Calculated properties

When the (1 1 0) facet of Co2CuHf3InSb2 in #44 (no spin) is calculated with DFT-r2SCAN, the surface energy is 2.00 J/m².
When the (1 0 2) facet of CoPt in #129 is calculated with DFT-r2SCAN (remark: perhaps lowered by a distortion), the surface energy is 1.75 J/m².
When the (1 3 -1) facet of Ge7N32RuSr32 in #5 is calculated with DFT-r2SCAN, the surface energy is 0.78 J/m².
We ran DFT-r2SCAN on the (310) surface of Re25Cd4 in I-43m and found that its surface energy is 2.91 J/m².
When the (-111) surface of NaPb14GdTe24 in P1 is calculated with DFT-r2SCAN, the surface energy is 0.21 J/m².
When the (130) surface of Ti3CuO in Cmcm is calculated with DFT-r2SCAN, the surface energy is 1.86 J/m².
We ran r2SCAN+rVV10 on the (103) surface of PbCd2Te4 in I-42m and found that its surface energy is 0.23 J/m².
We ran DFT-r2SCAN on the (1 1 1) facet of GaNi4Si7 in #215 (no spin) and found that its surface energy is 1.22 J/m².
We ran DFT-r2SCAN on the (3 3 1) facet of LaN4Zr2 in #227 and found that its surface energy is 1.05 J/m².
We ran DFT-r2SCAN on the (1 1 0) facet of Ga3Ir4Mn in #229 and found that its surface energy is 1.77 J/m².
When the (1 1 1) facet of MgNdNi4 in #216 is calculated with DFT-r2SCAN, the surface energy is 1.68 J/m².
We ran DFT-r2SCAN on the (21-31) facet of BLa2Pd6 in #166 and found that its surface energy is 1.21 J/m².
We ran DFT-r2SCAN on the (12-32) facet of IO6Zn3 in #146 (remark: perhaps lowered by a distortion) and found that its surface energy is 0.71 J/m².
When the (10-11) facet of alpha-Zr is calculated with DFT-r2SCAN, the surface energy is 1.73 J/m². Experimentally, Zr (α (hcp), P63/mmc) has a mean surface energy of 1.9 J/m².
When the (1 0 0) facet of BeHgTe4Zn2 in #111 is calculated with r2SCAN+rVV10, the surface energy is 0.49 J/m².
We ran DFT-r2SCAN on the (110) surface of LiBe2BO4 in I-42m and found that its surface energy is 1.25 J/m².
When the (1 1 0) facet of AlBe2SbTe2 in #9 is calculated with r2SCAN+rVV10, the surface energy is 0.74 J/m².
We ran r2SCAN+rVV10 on the (2 0 1) facet of GeMg3S4 in #65 and found that its surface energy is 0.53 J/m².
We ran r2SCAN+rVV10 on the (0 0 1) facet of Au2S3Si in #2 (remark: may be polar) and found that its surface energy is 0.38 J/m².
We ran r2SCAN+U+rVV10 on the (2 1 1) facet of CdCu2O4 in #88 and found that its surface energy is 1.55 J/m².
We ran DFT-r2SCAN on the (3 3 1) facet of quaternary Heusler CoMnNiSn in #216 and found that its surface energy is 1.76 J/m².
We ran r2SCAN+rVV10 on the (2 0 -1) facet of S2Sc5Se6 in #4 and found that its surface energy is 0.56 J/m².
We ran DFT-r2SCAN on the (1 0 1) facet of KLa2NaO8TiV in #99 and found that its surface energy is 1.00 J/m².
We ran DFT-r2SCAN on the (0 1 0) facet of Ni6TaTe2 in #65 (no spin) and found that its surface energy is 0.36 J/m².
We ran DFT-r2SCAN on the (101) surface of ScMnB2 in Pnma and found that its surface energy is 2.11 J/m².
When the (0001) facet of AsIrSe in #148 is calculated with r2SCAN+rVV10 (remark: may be polar), the surface energy is 1.86 J/m².
We ran DFT-r2SCAN on the (11-20) facet of MnPd3Tc2 in #189 and found that its surface energy is 1.87 J/m².
When the (10-17) facet of P3ReSi3 in #160 is calculated with DFT-r2SCAN (remark: may be polar), the surface energy is 1.25 J/m².
When the (2 2 -1) facet of Co2ScSi2Ti in #14 is calculated with DFT-r2SCAN, the surface energy is 2.12 J/m².
When the (1 0 0) facet of K2PdS12Si5 in #127 is calculated with DFT-r2SCAN, the surface energy is 0.09 J/m².
When the (118) surface of Y2Zn4ThO4S5 in P-4m2 is calculated with DFT-r2SCAN, the surface energy is 0.82 J/m².
When the (1 0 3) facet of Be4C5Si3 in #119 is calculated with DFT-r2SCAN (remark: may be polar), the surface energy is 2.49 J/m².